Calculated properties

Q: What does DFT-r2SCAN give for orthorhombic ZrAcAsO₂ [Cmcm]?
A: The elastic modulus c11 is 196 GPa, the elastic modulus c12 is 67.0 GPa, the elastic modulus c13 is 93.4 GPa, the elastic modulus c22 is 238 GPa, the elastic modulus c23 is 67.2 GPa and the elastic modulus c33 is 196 GPa.

Task: estimate the DFT-r2SCAN result for orthorhombic WHfSi [Pnma].
Answer: Bader volume averaged over Hf sites 13.7 Å^3, Bader volume averaged over W sites 18.4 Å^3 and Bader volume averaged over Si sites 17.2 Å^3

Task: estimate the DFT-r2SCAN result for monoclinic TlRuMgTh₂ [P2₁/m].
Answer: interband ε2 at 0.5 eV 77, interband ε2 at 0.75 eV 53, interband ε2 at 1 eV 43, interband ε2 at 1.25 eV 39, interband ε2 at 1.5 eV 33 and interband ε2 at 2 eV 24

Task: estimate the r2SCAN+rVV10 result for orthorhombic CdTl₂Br₄ [Pbam].
Answer: centroid of the occupied Br 4p PDOS (E_VBM = 0) -1.74 eV

Q: What does r2SCAN+rVV10 give for monoclinic PuPaK₂Se₄ [P2/m]?
A: The number of electrons in occupied 3p states per K atom is 6.0, the EF-referenced center of mass of the occupied K 3p partial DOS is -15.21 eV, the number of electrons in occupied 6d states per Pa atom is 2.4, the number of electrons in occupied 5f states per Pa atom is 1.9, the EF-referenced center of mass of the occupied Pa 5f partial DOS is -1.13 eV and the number of electrons in occupied 6d states per Pu atom is 1.9.

Q: What does r2SCAN shifted to the HSE06 gap give for hexagonal Zn₃GdAs₃ [P6₃/mmc]?
A: The ordinary refractive index at 589 nm is 4.55 and the refractive index along the c axis at 589 nm is 5.09.

Q: What does DFT-r2SCAN give for NaMg2CoH8 [P-3m1]?
A: The magnitude of the Mg quadrupole coupling constant is 8.91 MHz, the highest ν_NQR(Mg) is 2.67 MHz, the electric field gradient (EFG) Vzz at cobalt nuclei is -0.18 ×10²¹ V/m², the asymmetry parameter of the electric field gradient at Co is 0.00, the magnitude of the Co quadrupole coupling constant is 1.83 MHz and the highest ν_NQR(Co) is 0.392 MHz.

Q: What does DFT-r2SCAN give for rhombohedral K₂GePoO₆ [R3]?
A: The hole eff. mass (ab plane) is 7.5 m_0.

Task: estimate the r2SCAN+rVV10 result for monoclinic PdBF₅ [C2/c].
Answer: Bader volume averaged over Pd sites 16.5 Å^3, Bader volume averaged over B sites 1.0 Å^3 and Bader volume averaged over F sites 13.8 Å^3

Task: estimate the DFT-r2SCAN result for hexagonal RuFe₃Sc₂ [P6₃/mmc].
Answer: enthalpy of formation -0.26 eV atom⁻¹

Q: What does DFT-r2SCAN give for MgRhB [P6222]?
A: The NN B–B separation is 1.80 Å, the nearest-neighbour bond length d(Rh–B) is 2.20 Å and the nearest-neighbour bond length d(Mg–B) is 2.46 Å.

Task: estimate the DFT-r2SCAN result for monoclinic InSrF₅ [C2/c].
Answer: hole mass along an axis tilted 23° from [101̄] 2.1 m_0, hole mass along an axis tilted 9° from [101] 10 m_0 and mh* along b 21 m_0

Task: estimate the DFT-r2SCAN result for rhombohedral CaTl₂P₂O₆ [R3̄m].
Answer: in-plane electron effective mass m*ab 0.80 m_0 and me*[001] 0.58 m_0

Task: estimate the r2SCAN+rVV10 result for orthorhombic TiFr₂Te₃ [Cmcm].
Answer: Bader volume averaged over Fr sites 46.0 Å^3, Bader volume averaged over Ti sites 12.0 Å^3 and Bader volume averaged over Te sites 51.7 Å^3

Task: estimate the r2SCAN+rVV10 result for C10H13ClN6O3 [P-1].
Answer: nearest-neighbour bond length d(H–O) 0.98 Å, nearest-neighbour bond length d(H–N) 1.02 Å, nearest-neighbour bond length d(C–H) 1.08 Å, nearest-neighbour bond length d(C–N) 1.16 Å, nearest-neighbour bond length d(C–O) 1.32 Å and NN C–C separation 1.39 Å

Task: estimate the DFT-r2SCAN result for Ca5Pt2Bi [I4/mcm].
Answer: enthalpy of formation -0.93 eV atom⁻¹

Task: estimate the r2SCAN+SOC result for MnNi2InN [P4/mmm].
Answer: MAE per unit volume -0.92 MJ/m³ and magnetocrystalline anisotropy (MCA) -0.34 meV per magnetic atom

Task: estimate the DFT-r2SCAN result for hexagonal Mg₅La [P6/mmm].
Answer: shear modulus 26.8 GPa, modulus of elasticity in tension 65.3 GPa, Poisson ratio (ν) 0.22, theoretical density 2.74 g/cm3, bulk modulus 38.7 GPa and universal anisotropic index 0.18

Q: What does DFT-r2SCAN give for rhombohedral Ni₈Sc₃Ca [R3m]?
A: The real part of the dielectric function at 633 nm is -9.1 and the imaginary part of the dielectric function at 633 nm is 22.

Q: What does DFT-r2SCAN give for orthorhombic Pd₂B [Pnnm]?
A: The elastic modulus c11 is 228 GPa, the elastic modulus c12 is 189 GPa, the elastic modulus c13 is 143 GPa, the elastic modulus c22 is 237 GPa, the elastic modulus c23 is 144 GPa and the elastic modulus c33 is 263 GPa.

Task: estimate the DFT-r2SCAN result for monoclinic MgCuLaS₃ [P2₁/m].
Answer: centroid of the occupied S 3p PDOS (E_VBM = 0) -3.11 eV

Task: estimate the DFT-r2SCAN result for orthorhombic ThBa₃F₁₀ [Cmcm].
Answer: me* 2.30 m_0

Task: estimate the DFT-r2SCAN result for BaSrPt8B2 [P6/mmm].
Answer: computed Eg 0.00 eV

Task: estimate the r2SCAN+U result for monoclinic FeMn₇Ca₄Sr₄O₂₄ [Cm].
Answer: nearest-neighbour bond length d(Mn–O) 1.87 Å, nearest-neighbour bond length d(Fe–O) 1.88 Å, nearest-neighbour bond length d(Ca–O) 2.37 Å and nearest-neighbour bond length d(Sr–O) 2.45 Å